First-principles data

SrCa3O4 (Pm-3m); r²SCAN0; calculated least direct gap 6.11 eV; density 3.88 g/cm³; energy above competing phases 45 meV/atom
InGa2As3 (Cc), Co on Ga's site; the study of a defect (r²SCAN+rVV10, against HSE06's band edges); defect's formation energy in mid-gap, under the growth that favours it 1.05 eV; defect's formation energy in mid-gap on its cheapest site, under the growth that favours it 1.02 eV
Y3PtAg2(10-10) slab (P-3m1); r2SCAN; work function 3.32 eV
SrGa2 (P6/mmm); r2SCAN; volume 25.6 Å³/atom
Pr2IrSi2(20-1) slab (C2/m); r2SCAN; work function 2.38 eV
Co4Cd(121) slab (I4/m); RPBE; adsorption energy of H by RPBE -0.31 eV; adsorption energy of OH by RPBE -0.27 eV; adsorption energy of H less that of OH by RPBE -0.04 eV
Cs2Li3GaO4 (Ibam); r2SCAN; elongation of the equilibrium shape 1.069; flatness of the equilibrium shape 2.19; share of the equilibrium shape on its main form of face 43 %; mean surface energy of the equilibrium shape 0.46 J/m²; formation energy of a 5 nm particle -1.854 eV per atom; sphericity of the equilibrium shape 0.83
Pd12Cu6Sn (R-3); r2SCAN; net magnetic moment 0.00 μB/atom